{"formula": "MnNb₂N₃", "sg": "Pca2₁, No. 29", "xc": "DFT (r2SCAN)", "ρ [g/cm^3]": 7.08, "E_hull (compound itself excluded from the hull) [meV/atom]": 71, "cohesive energy E_c [eV per atom]": 6.10, "density of states at the Fermi level [per eV per atom]": 0.33}
{"formula": "AgCd₂FeTe₄", "sg": "I-42m, No. 121", "case": "transition: Néel", "xc": "HSE06 fit to orders", "HSE06 Weiss constant from a fit to ordered spin states [K]": -379}
{"formula": "MnTi₂Se₆", "sg": "P-31m, No. 162", "xc": "rev-vdW-DF2", "formation enthalpy [eV per atom]": -0.9}
{"formula": "TiMo₆Se₂S₆", "sg": "R-3, No. 148", "xc": "DFT (r2SCAN)", "shear modulus μ [GPa]": 32, "E-modulus [GPa]": 85}
{"formula": "Ta₂Mo₂C₃", "sg": "R-3m, No. 166", "xc": "DFT (r2SCAN)", "shear modulus μ [GPa]": 144, "E-modulus [GPa]": 372}
{"formula": "ThZr₂Se₃S₃", "sg": "P31m, No. 157", "xc": "hybrid DFT (HSE06)", "computed band gap [eV]": 2.0}
{"formula": "Ge2RuO6", "sg": "P-31m", "xc": "DFT (r2SCAN)", "ρ [g/cm^3]": 6.52, "E_hull (compound itself excluded from the hull) [meV/atom]": 112, "cohesive energy E_c [eV per atom]": 4.95}
{"formula": "Cu₃FeGaRh₃O₉", "sg": "P3m1, No. 156", "xc": "r2SCAN+U", "computed band gap [eV]": 1.1}
{"formula": "Cd₃InCr₈AsSe₃S₁₂", "sg": "Pm, No. 6", "xc": "DFT (r2SCAN)", "ρ [g/cm^3]": 4.59, "E_hull (compound itself excluded from the hull) [meV/atom]": 29}
{"formula": "CaCuBi", "sg": "P6₃/mmc, No. 194", "xc": "DFT (r2SCAN)", "shear modulus μ [GPa]": 32, "E-modulus [GPa]": 79}
{"formula": "KMn₃O₆", "sg": "Cmcm, No. 63", "xc": "r2SCAN+U+rVV10", "maximum local magnetic moment [μB]": 3.36, "magnetic polarization J [T]": 0.00, "energy of the lowest non-ferromagnetic order relative to the ferromagnetic state [meV per magnetic atom]": -10}
{"formula": "Ca₄SnBi₄", "sg": "R3m, No. 160", "xc": "DFT (r2SCAN)", "ρ [g/cm^3]": 6.13, "cohesive energy E_c [eV per atom]": 3.07, "density of states at the Fermi level [per eV per atom]": 0.171}
{"formula": "BaGa₂GeTe₅", "sg": "Ima2, No. 46", "xc": "r2SCAN+rVV10", "magnetic moment [μ_B/atom]": 0.0}
{"formula": "CuVF₄", "sg": "P1, No. 1", "xc": "r2SCAN+U", "ρ [g/cm^3]": 4.27, "E_hull (compound itself excluded from the hull) [meV/atom]": 43, "density of states at the Fermi level [per eV per atom]": 0.16}
{"formula": "Se₂S", "sg": "C2, No. 5", "xc": "diffusion Monte Carlo on cohesion (with LDA's fixed nodes)", "DMC cohesive energy [eV per atom]": 2.54}
{"formula": "SrLaAlO₄", "sg": "I4mm, No. 107", "xc": "hybrid DFT (HSE06)", "computed band gap [eV]": 4.6}
{"formula": "YRuGaSb3", "sg": "P4/nmm", "xc": "r2SCAN+rVV10", "average volume per atom [Å^3/atom]": 22}
{"formula": "Cd₂TeS", "sg": "I-42d, No. 122", "xc": "r2SCAN+rVV10", "average volume per atom [Å^3/atom]": 29}
{"formula": "LiAl₂H₇", "sg": "C2/c, No. 15", "case": "(100) face", "xc": "DFT (r2SCAN)", "ionization energy [eV]": 5.4}
{"formula": "Ti₂C", "sg": "P-3m1, No. 164", "xc": "optB86b-vdW", "computed band gap [eV]": 0.0}
{"formula": "CoSi₂Bi", "sg": "Pmmn, No. 59", "xc": "r2SCAN+rVV10", "ρ [g/cm^3]": 7.31, "E_hull (compound itself excluded from the hull) [meV/atom]": 292, "cohesive energy E_c [eV per atom]": 4.31, "density of states at the Fermi level [per eV per atom]": 0.25}
{"formula": "Lu2Cr7N9", "sg": "R-3", "xc": "hybrid DFT (HSE06)", "maximum local magnetic moment [μB]": 2.49, "magnetic polarization J [T]": 0.00, "energy of the lowest non-ferromagnetic order relative to the ferromagnetic state [meV per magnetic atom]": -159}
{"formula": "ScZn₂", "sg": "P6₃/mmc, No. 194", "case": "(21-30) face", "xc": "DFT (r2SCAN)", "surface energy [J/m^2]": 1.5}
{"formula": "K₆Ag₆BrF₂₃", "sg": "Cm, No. 8", "xc": "DFT (r2SCAN)", "formation enthalpy [eV per atom]": -1.9}
{"formula": "MgIn₂Te₄", "sg": "I-4, No. 82", "xc": "r2SCAN+rVV10", "average volume per atom [Å^3/atom]": 35}
{"formula": "Hf₂Si", "sg": "I4/mcm, No. 140", "case": "(312) face", "xc": "DFT (r2SCAN)", "surface energy [J/m^2]": 2.3}
{"formula": "CaBeMn₃O₈", "sg": "R-3m, No. 166", "case": "(11-26) face", "xc": "DFT (r2SCAN)", "remark": "perhaps lowered by a distortion", "surface energy [J/m^2]": 1.0}
{"formula": "Cs₆Ti₇Te₁₄", "sg": "R-3, No. 148", "case": "(0001) face", "xc": "DFT (r2SCAN)", "vacuum work function [eV]": 1.4}
{"formula": "CaF2", "sg": "Fm-3m", "case": "F vacancy", "xc": "the study of a defect (r2SCAN, against HSE06's band edges)", "defect formation energy (DFE) with E_F at the center of the band gap, under defect-favoring growth conditions [eV]": -2.04}
{"formula": "KNa₂Sc₂TiSe₆", "sg": "P31m, No. 157", "xc": "DFT (r2SCAN)", "remark": "the magnetic order is undecided", "magnetic moment [μ_B/atom]": 0.1}
{"formula": "YMgZnAlSe₅", "sg": "P3m1, No. 156", "xc": "optB86b-vdW", "formation enthalpy [eV per atom]": -1.2}
{"formula": "CaFeIn", "sg": "P2/m, No. 10", "xc": "DFT (r2SCAN)", "remark": "the magnetic order is undecided", "maximum local magnetic moment [μB]": 2.92, "magnetic polarization J [T]": 0.45, "absolute DOS spin polarization at E_F [%]": 26, "energy of the lowest non-ferromagnetic order relative to the ferromagnetic state [meV per magnetic atom]": 0.0}